DFT results

When In4Sn3Pb (space group I-42m) is calculated with DFT-PBEsol, the calculated energy gap is 0.00 eV.
When rock-salt PbSe (space group Fm3̄m) is calculated with DFT-PBE, the calculated energy gap is 0.44 eV. When it is measured, the band gap is 0.26 eV (halite, 298 K).
When ordered Sc₀.₇₅Al₀.₂₅N (space group Pm3̄m) is calculated with DFT-HSE06, the calculated energy gap is 1.45 eV.
When Al2 As4 B1 Ga1 (space group P4̄2m) is calculated with DFT-PBEsol, the calculated energy gap is 0.49 eV.
When a (112̄0) slab of S1 Ti1 (about 11 Å thick, with Te for the outermost S) is calculated with DFT-PBEsol, the calculated energy gap is 0.00 eV.
When Ga6 N1 P5 (space group P31m) is calculated with DFT-PBE, the calculated energy gap is 0.57 eV.
When a (10-10) film of GaN (about 8 Å thick, with B for the outermost Ga) is calculated with DFT (LDA), the calculated energy gap is 2.15 eV.
We ran HSE06@PBE on a (100) slab of Al6 As1 P3 Sb2 (space group C2) (6.1 Å film) and found that its calculated energy gap is 1.00 eV.